First-principles data

RPBE//r2SCAN+rVV10 predicts that the reaction Ge2H6(g) + H* → GeH3* + GeH4(g) (exchange with a surface group; the molecule's Ge atom gives one of its own H atoms to the leaving group, and takes the surface's) at a surface Si atom on H-terminated Si(001)-(2×1) with a subsurface Ge neighbour (one atom, just below the reaction site) (2.36 nm² surface cell) (remark: not checked against measurements) has a binding energy before reaction (negative if bound) of 0.38 eV, a reaction energy from separated reactants to separated products of 0.03 eV, an E(adsorbed products) − E(separated reactants), before desorption of 0.12 eV and a desorption energy E_des (gaseous product) of -0.09 eV. r2SCAN-D4/SMD//B3LYP-D4 predicts that the aqueous cleavage of the Si-C bond of SiF3-CH3 (a cluster model of a low-k organosilicate) by acid hydrolysis with H3O⁺ (3 further explicit waters, etchant at 1 mol/L, associative path) (remark: this method missed its lab check; the change with temperature is unreliable; probably too high, as the hydronium must stay beside the bond) has a log10 of the Eyring rate constant per bond (s⁻¹) at 80 °C and 1 M etchant of -13.2 and a log10 of the Eyring rate constant per bond (s⁻¹) at 160 °C and 1 M etchant of -10.4. PBEsol ΔSCF on r2SCAN+rVV10 geometries predicts that a surface O atom (bonded to Ga, and to Si of the adsorbate; 0.1 Å above the adsorbate-free surface's top heavy atom) beside the adsorbed product of the step O-H* + SiMe3(NMe2) → O-SiMe3* + HNMe2 on GaN(0001) with 75% OH and 25% H2O on the top-layer Ga sites (at a coverage of 0.95/nm²) (remark: its lab check passed, but had no case like this; the slab has an unscreened polarization field; the surface is metastable, as it has a lower form; the slab's own field lowers the top's lines by roughly 0.2 eV against the substrate's; the product may have lower forms) has a BE(O 1s) relative to E_vac of the surface prior to adsorption (single-line experimental calibration) of 535.33 eV. r2SCAN ΔSCF on r2SCAN+rVV10 geometries gives a surface O atom (bonded to Si, and to Si of the adsorbate; 0.1 Å above the adsorbate-free surface's top heavy atom) beside the adsorbed product of the step O-SiH2(NEt2)* + H → O-SiH2* + HNEt2 (earlier: SiH2(NEt2)2 binds at O-H and loses NEt2 as HNEt2) on α-cristobalite SiO2(101) with 4.9 Q³ silanols/nm² (at a coverage of 0.61/nm²) (remark: its lab check passed, but had no case like this; the product may have lower forms) a BE(O 1s) relative to E_vac of the surface prior to adsorption (single-line experimental calibration) of 538.07 eV, an O 1s core-level shift with respect to the substrate line of 0.10 eV, a ΔBE_initial(O 1s) vs. substrate peak of 0.14 eV and a ΔBE_final(O 1s) vs. substrate peak of -0.04 eV.